Simulation summary

Crystal; Space group; System; Functional; Remark; Result
hexagonal VP; P6₃/mmc; from an initial WZ structure; r²SCAN; -; "resistivity from phonons at 300 K (in the basal plane) 66.05 μΩ cm; electrons' mean free path at 300 K 5.090 nm"
tetragonal Al₄C₂SSe; I-4; -; PBEsol; without LO-TO splitting; highest zone-center phonon frequency 757 cm⁻¹
YCu3P; P4mm; -; PBEsol; -; volume 14.9 Å³ per atom
orthorhombic Zr₂CN; Pmma; -; rev-vdW-DF2; -; calculated band gap 0.00 eV
trigonal GeSi₂; P-3m1; -; PBEsol; -; "lowest optical phonon at the zone centre (negative if imaginary) 73.75 cm⁻¹; mean lattice thermal conductivity at 300 K 65.77 W/(m K); lattice thermal conductivity across the c axis at 300 K 71.43 W/(m K); lattice thermal conductivity along the c axis at 300 K 54.47 W/(m K); mean lattice thermal conductivity at 300 K with a single isotope of each element 74.83 W/(m K)"
AgSbS; Pnma; -; optB88-vdW; doubtful: it includes the strain energy of another functional's geometry; formation energy -0.13 eV per atom
trigonal InSiCN; P3m1; -; PET-OMAD-S (machine-learned potential); -; "elastic constant C44 82.17 GPa; Poisson's ratio (Hill average) 0.252; Vickers hardness (empirical estimate) 15.18 GPa; longitudinal speed of sound in a polycrystal 7.375 km/s; transverse speed of sound in a polycrystal 4.247 km/s; elastic Debye temperature 603.6 K"
SrPdTe; I41md; -; N12; -; volume 26.4 Å³ per atom
monoclinic InAlS₂; C2/c; -; PET-OMAD-S (machine-learned potential); -; volume 23.2 Å³ per atom
monoclinic Cd₂As₂O₇; C2/c; -; HSE06; doubtful; highest zone-centre vibration of the computed cell 981.0 cm⁻¹
rhombohedral SnHfO₃; R3m; -; LDA; -; calculated smallest direct gap 2.613 eV
In5GaAs6; P31m; -; AK13; -; calculated smallest direct gap 0.669 eV